Compound & Symmetry & Method & DOS(E_F) [per eV per atom] \\
\hline
orthorhombic Ni2Y6Te & Immm, no. 71 & r2SCAN & 0.78 \\
MgNbRuRh & F-43m & r2SCAN & 0.11 \\
tetragonal GaPd5Se & P4/mmm, no. 123 & r2SCAN & 0.54 \\
monoclinic Sc6SbP2Se3 & C2/m, no. 12 & r2SCAN & 0.37 \\
rhombohedral GaIr3La2 & R-3m, no. 166 & r2SCAN & 0.39 \\
monoclinic Zn2Au5Ba5 & C2/m, no. 12 & r2SCAN & 0.70 \\
monoclinic Nb2TiHfC4 & P2/m, no. 10 & r2SCAN & 0.31 \\
BaYSe2 & R3m & r²SCAN+rVV10 & 0.60 \\
orthorhombic SnLa4GeO & Cmcm, no. 63 & r2SCAN & 0.74 \\
tetragonal Co2Ti2La & I4/mmm, no. 139 & r2SCAN & 0.85 \\
triclinic PbCl3F4 & P-1, no. 2 & r²SCAN+rVV10 & 0.19 \\
CrPd5Sb & P4/mmm & r2SCAN & 0.53 \\